Calculated properties

PBE gives cubic W(111) surface [Im-3m] (12.9 Å film) a nearest-neighbor distance averaged over all atoms of 2.646 Å, a geometric slab thickness excluding atomic radii of 11.44 Å and a separation of the closest pair of atoms of 2.509 Å.

PBE predicts that tetragonal Ni2B(101) surface [I4/mcm] (8.1 Å film) has a nearest-neighbor distance averaged over all atoms of 2.047 Å, a geometric slab thickness excluding atomic radii of 6.833 Å and a separation of the closest pair of atoms of 1.987 Å.

PBEsol gives a film with its surfaces parallel to the (110) planes of IrV (about 8 Å thick, with Al for the outermost Ir) a nearest-neighbor distance averaged over all atoms of 2.566 Å, a distance between the outermost atomic planes of 5.856 Å and a substituent–host NN distance in the slab of 2.657 Å.

PBE gives the (010) surface of Sc2InAlN4 [C2/m] (4.8 Å film) a nearest-neighbor distance averaged over all atoms of 2.032 Å, a geometric slab thickness excluding atomic radii of 3.200 Å and a separation of the closest pair of atoms of 1.869 Å.

r²SCAN+D3(BJ) predicts that a sheet of Hf4TiSe10 [C2/m] (1 layer) has a nearest-neighbor distance averaged over all atoms of 2.629 Å, a distance between the outermost atomic planes of 3.159 Å, a lattice parameter along the a axis of 3.722 Å and a b lattice parameter of 32.13 Å.

PBEsol gives tetragonal CsScF4(100) surface [I-4m2] (8.1 Å film) a nearest-neighbor distance averaged over all atoms of 2.108 Å, a geometric slab thickness excluding atomic radii of 6.970 Å and a separation of the closest pair of atoms of 1.939 Å.

r²SCAN gives the (010) surface of PtPd5Si3 [Amm2] (16.7 Å film) a nearest-neighbor distance averaged over all atoms of 2.421 Å, a geometric slab thickness excluding atomic radii of 15.13 Å and a separation of the closest pair of atoms of 2.335 Å.

PBE+D3(BJ) predicts that a sheet of TaSSe [P63mc] (3 layers) has a nearest-neighbor distance averaged over all atoms of 2.511 Å, a distance between the outermost atomic planes of 15.65 Å and a mean interlayer d-spacing of 6.199 Å.

LDA gives orthorhombic In2GaP3(100) surface [Imm2] (4.0 Å film) a nearest-neighbor distance averaged over all atoms of 2.344 Å, a geometric slab thickness excluding atomic radii of 2.498 Å and a separation of the closest pair of atoms of 2.268 Å.

PBE predicts that Te-I(10-11) surface (11.6 Å film) has a nearest-neighbor distance averaged over all atoms of 2.788 Å, a geometric slab thickness excluding atomic radii of 12.62 Å and a separation of the closest pair of atoms of 2.657 Å.

rev-vdW-DF2 gives a 2D sheet of orthorhombic GeSe (4 layers) a nearest-neighbor distance averaged over all atoms of 2.574 Å, a distance between the outermost atomic planes of 19.18 Å and a mean interlayer d-spacing of 5.516 Å.

PBE gives the (100) surface of Ti2NbN3 [C2/m] (6.5 Å film) a nearest-neighbor distance averaged over all atoms of 2.062 Å, a geometric slab thickness excluding atomic radii of 4.460 Å and a separation of the closest pair of atoms of 1.987 Å.